r²SCAN ΔSCF on r²SCAN+rVV10 geometries gives a surface O atom (bonded to 4 La; 1.0 Å below the adsorbate-free surface's top heavy atom) beside reacted Si2H6 (split into SiH3 (on O) and SiH3 (on La)) on bare hexagonal La₂O₃(0001) surface (surface coverage 0.83 nm⁻²) (remark: its lab check passed, but had no case like this; the substrate's O line converged slowly; other products may be lower; a little less sure, as it converged slowly) an O 1s binding energy shift relative to the substrate peak of -0.21 eV and a ΔBE_final(O 1s) vs. substrate peak of 0.04 eV.

r²SCAN ΔSCF on HSE06 geometries predicts that an O atom (bonded to 3 Si at 1.73 to 1.89 Å; 5.3 Å from the defect's centre; 2.9 Å into the amorphous SiO2 from the interface) at an O vacancy (charge +2; 3.4 Å into the amorphous SiO2 from the interface) in a stack of monoclinic HfO2(001) on amorphous SiO2 (remark: atoms' shifts narrowly missed their lab check; one small model of the interface; atoms move off their sites; includes this model's interface dipole) has a ΔBE of O 1s (reference: mean line inside monoclinic HfO₂, defect absent) of 4.37 eV.

r²SCAN ΔSCF gives an O atom (neighbours Zn at 1.96 Å (which has 5 O), Zn at 2.06 Å (4 O), In at 2.17 Å (5 O), In at 2.31 Å (5 O)) in amorphous In-Ga-Zn oxide (In:Ga:Zn = 2:1:3) (defect-free, quenched sample 7) (remark: not checked against measurements; a learned potential made the glass) an O 1s core-level binding energy shift relative to the O average in the defect-free film of 0.17 eV.

LAK ΔSCF on r²SCAN geometries gives an O atom (of a hydroxyl; neighbours Ga at 1.87 Å (which has 4 O), Ga at 2.19 Å (5 O); H at 0.972 Å; 0.97 Å from the defect) at interstitial H (charge +1; as a hydroxyl; nearest metals Ga at 2.3 Å, Ga at 2.8 Å, Ga at 2.9 Å, Zn at 2.9 Å and Ga at 3.1 Å) in amorphous Ga-Zn oxide (Ga:Zn = 5:1) (remark: a learned potential made the glass; without the cell's charged background, about 0.2 eV higher per unit of positive charge) an O 1s core-level binding energy shift relative to the O average in the defect-free film of 1.52 eV.

PBEsol ΔSCF on r²SCAN geometries predicts that a Sc–Nb defect pair (ScHf–NbHf) in monoclinic hafnium oxide (charge 0, atom: O with 1 Nb at 1.88 Å, 1 Sc at 2.16 Å and 1 Hf at 2.19 Å, 1.9 Å from the defect) (remark: such values missed their lab check) has an O 1s BE shift referenced to the same crystallographic site in the pristine host of 0.31 eV and an O 1s core-level shift with respect to the site-averaged pristine bulk value of 0.07 eV.

r²SCAN ΔSCF on HSE06 geometries gives an O atom (bonded to 1 H at 0.97 Å and 3 Al at 1.91 to 1.99 Å; bonded to the added H; 4.6 Å into the amorphous Al2O3 from the interface) at an O vacancy with added H and F (charge +2; 1.5 Å into the amorphous Al2O3 from the interface) in a stack of amorphous Al2O3 on amorphous In3GaZn2O8 (remark: atoms' shifts narrowly missed their lab check; one small model of the interface; includes a wider rearrangement of the stack) a change in the same atom's O 1s binding energy on introducing the defect of 3.44 eV.

r²SCAN ΔSCF on HSE06 geometries gives an O atom (bonded to 2 Si at 1.62 Å with an angle of 139°; 5.5 Å into the amorphous SiO2 from the interface) in a stack of SiO2 on 3C-SiC(001) (remark: atoms' shifts narrowly missed their lab check; one small model of the interface) an O 1s BE shift (reference: mean peak position inside the amorphous SiO₂ film) of -0.11 eV.

r²SCAN ΔSCF on r²SCAN+rVV10 geometries predicts that an O atom (bonded to C, and to Zr of the surface) of intact adsorbed EtCOOH on ZrO₂(-111) (monoclinic, hydroxylated, bridging OH at 4.5 nm⁻²) (surface coverage 0.75 nm⁻²) (remark: not checked against measurements; at best metastable, as a reacted form is lower; a bond of the surface opens) has a ΔEB(O 1s) relative to gaseous CH3CH2COOH, O bonded to C of -1.29 eV, an initial-state part of the O 1s shift (relative to O bonded to C in gaseous EtCOOH) of 0.35 eV and a final-state (screening) part of the O 1s shift (relative to O bonded to C in gaseous EtCOOH) of -1.64 eV.

HSE06 ΔSCF on r²SCAN geometries predicts that an O atom (neighbours Zn at 1.92 Å (which has 5 O), Zn at 1.94 Å (4 O), In at 2.15 Å (4 O); 3.05 Å from the defect) at an O vacancy holding one H (charge +1; as H on metal; the missing O was bonded to 3 In; nearest metals In at 1.7 Å, In at 2.0 Å, In at 3.3 Å, Zn at 3.5 Å and In at 3.6 Å) in amorphous ternary oxide containing indium and zinc in a mole ratio of 2 to 1 (remark: not checked against measurements; a learned potential made the glass; includes a lasting rearrangement of the glass; without the cell's charged background, about 0.2 eV higher per unit of positive charge) has an O 1s core-level binding energy shift relative to the O average in the defect-free film of -0.61 eV.

PBEsol ΔSCF on r²SCAN+rVV10 geometries gives an O atom (in C9H17N2O3Zr; bonded to 2 O) of the adsorbed product of the step O-Zr(C5H5)(NMe2)2* + O3 → O-Zr(C5H5)(NMe2)(NMeCH2-OOOH)* (earlier: ZrCp(NMe2)3 binds at O-H and loses NMe2 as HNMe2) on low-cristobalite SiO₂ (101) facet terminated by single silanols at 4.9/nm² (surface coverage 0.61 nm⁻²) (remark: its lab check passed, but had no case like this; the product may have lower forms; less sure, as electrons probably drifted into a level that the hole pulls down) an O 1s binding energy shift relative to the substrate peak of 2.78 eV.

r²SCAN ΔSCF predicts that an O atom (neighbours Ga at 1.82 Å (which has 4 O), Ga at 1.86 Å (4 O), Zn at 1.93 Å (3 O); 2.8 Å from the defect) at an O vacancy holding one H (charge +1; as H on metal; the missing O was bonded to 2 Ga and 1 Zn; nearest metals Ga at 1.8 Å, Zn at 2.0 Å, Ga at 3.1 Å, Ga at 3.5 Å and Zn at 3.6 Å) in amorphous ternary oxide containing gallium and zinc in a mole ratio of 1 to 1 (remark: not checked against measurements; a learned potential made the glass; without the cell's charged background, about 0.2 eV higher per unit of positive charge) has an O 1s core-level binding energy shift relative to the O average in the defect-free film of 0.42 eV.